{"formula": "AlB3O7Sr", "sg": "Cmme", "case": "CB electrons", "xc": "r2SCAN with spin–orbit coupling", "thermopower at 900 K for a doping level of 1e+18 cm⁻³ [μV/K]": -623, "thermopower at 900 K for a doping level of 1e+19 cm⁻³ [μV/K]": -426, "thermopower at 900 K for a doping level of 1e+20 cm⁻³ [μV/K]": -237, "thermopower at 900 K for a doping level of 1e+21 cm⁻³ [μV/K]": -93}
{"formula": "Bi2Ge3Te6", "sg": "R-3m", "case": "CB electrons", "xc": "HSE06 with spin–orbit coupling", "thermopower at 300 K for a doping level of 1e+18 cm⁻³ [μV/K]": -341, "thermopower at 300 K for a doping level of 1e+19 cm⁻³ [μV/K]": -204, "thermopower at 300 K for a doping level of 1e+20 cm⁻³ [μV/K]": -41}